Crystal & Symmetry & System & Method & Result & experiment \\
\hline
YBiO$_{2}$I$_{2}$ & P4mm & - & r2SCAN+D3(BJ) & lattice constant a 3.955 Å; lattice constant c 9.258 Å; density 6.694 g/cm³; mean distance to the nearest neighbour 2.636 Å; shortest distance from O to its first shell of neighbours 2.254 Å; longest distance from O to its first shell of neighbours 2.326 Å & - \\
Ga$_{3}$AsSb$_{2}$ & I$\bar{4}$m2 & - & r2SCAN & lattice constant a 4.231 Å; lattice constant c 17.93 Å; density 5.460 g/cm³; mean distance to the nearest neighbour 2.572 Å & - \\
Y$_{2}$S$_{3}$ & Fddd & - & HSE06 & lattice constant a 7.961 Å; lattice constant b 11.09 Å; lattice constant c 23.56 Å; density 3.498 g/cm³; mean distance to the nearest neighbour 2.714 Å & Y2S3 (monoclinic, P21/m): density 3.91 g/cm³ \\
Sc$_{2}$AlN$_{3}$ & Immm & -0.5% uniaxial deformation along [001] & HSE06 & lattice constant a 3.067 Å; lattice constant b 4.441 Å; lattice constant c 9.140 Å; density 4.240 g/cm³; mean distance to the nearest neighbour 2.124 Å; shortest distance from N to its first shell of neighbours 2.089 Å & - \\
GaPO4 & I-4 & - & PBEsol & lattice constant a 4.907 Å; lattice constant c 7.419 Å; density 3.062 g/cm³; mean distance to the nearest neighbour 1.592 Å & GaPO4 (P3121): density 3570 kg/m³ \\
Al$_{4}$P$_{2}$AsSb & R3m & +3% (0001) biaxial strain & r2SCAN & lattice constant a 4.146 Å; lattice constant c 39.05 Å; density 3.140 g/cm³; mean distance to the nearest neighbour 2.437 Å; shortest distance from Sb to its first shell of neighbours 2.601 Å; longest distance from Sb to its first shell of neighbours 2.661 Å & - \\
cristobalite-type PNO & I2$_{1}$2$_{1}$2$_{1}$ & -2% (010) biaxial strain & r2SCAN & lattice constant a 4.352 Å; lattice constant b 4.776 Å; lattice constant c 6.875 Å; density 2.834 g/cm³; mean distance to the nearest neighbour 1.568 Å; shortest distance from N to its first shell of neighbours 1.559 Å & - \\
CrSnO$_{2}$ & P6$_{3}$/mmc & - & r2SCAN & lattice constant a 3.058 Å; lattice constant c 13.09 Å; density 6.348 g/cm³; mean distance to the nearest neighbour 2.088 Å; shortest distance from Cr to its first shell of neighbours 2.019 Å; longest distance from Cr to its first shell of neighbours 2.019 Å & - \\
Co$_{2}$FeAl & P4/mmm & - & r2SCAN & lattice constant a 3.985 Å; lattice constant c 2.863 Å; density 7.331 g/cm³; mean distance to the nearest neighbour 2.453 Å & - \\
LaRuGe & P4/nmm & - & r2SCAN & lattice constant a 4.340 Å; lattice constant c 7.074 Å; density 7.793 g/cm³; mean distance to the nearest neighbour 2.703 Å; mean distance from Ge to its 4 nearest neighbours 2.519 Å & - \\
SrInGe & C2/m & - & r2SCAN & lattice constant a 11.63 Å; lattice constant b 4.412 Å; lattice constant c 7.688 Å; density 5.600 g/cm³; mean distance to the nearest neighbour 2.921 Å; β of the conventional cell 124.2 ° & - \\
BaScGeF & P4/nmm & +2% (110) biaxial strain & r2SCAN & lattice constant a 4.688 Å; lattice constant c 9.486 Å; density 4.366 g/cm³; mean distance to the nearest neighbour 2.718 Å; shortest distance from F to its first shell of neighbours 2.707 Å; longest distance from F to its first shell of neighbours 2.707 Å & - \\